DFT results

r2SCAN meta-GGA predicts that rhombohedral MgSe2Sn4Te3 [R3m] (on the lattice of Pb4MgSe2Te3) (remark: without LO-TO splitting) has a highest zone-center phonon frequency of 186 cm⁻¹.
PBEsol+DMFT gives trigonal AlCTiW [P-3m1] a largest lasting moment of a d shell in the paramagnet of 0.039 μB, a largest instantaneous moment of a d shell of 1.551 μB and a mass enhancement of the quasiparticles of 1.044.
r2SCAN meta-GGA gives tetragonal AgCoZr4 [P4/mmm] (remark: without LO-TO splitting) a highest zone-center phonon frequency of 225 cm⁻¹.
rVV10 gives triclinic BiFS3Se2 [P1] a lowest optical phonon at the zone centre (negative if imaginary) of 31.81 cm⁻¹.
PET-OMat-S (machine-learned potential) predicts that monoclinic Cd2STe3Zn2 [Pm] has a volume of 30.3 Å³ per atom.
SevenNet-0 (machine-learned potential) predicts that Sn3AsO4F3 [R3] has an elastic constant C44 of 12.34 GPa, a Poisson's ratio (Hill average) of 0.118, a longitudinal speed of sound in a polycrystal of 2.272 km/s, a transverse speed of sound in a polycrystal of 1.495 km/s and an elastic Debye temperature of 180.0 K.
GGA-PBEsol predicts that Ba2BiNbO6 [C2/m] has a mean electron effective mass of 0.48 electron masses.
GGA-PBEsol predicts that tetragonal Al2SnTe [I-42d] has a bulk modulus of 45 GPa.